optB88-vdW//rev-vdW-DF2 predicts that *SiClI3 → *SiI3 + *Cl on CoSi2(111) (Si-terminated) (remark: the same calculation in rev-vdW-DF2 missed its lab check) has an activation barrier from the adsorbed reactant of 0.91 eV and an energy of the transition state relative to the gas-phase reactant of 0.08 eV.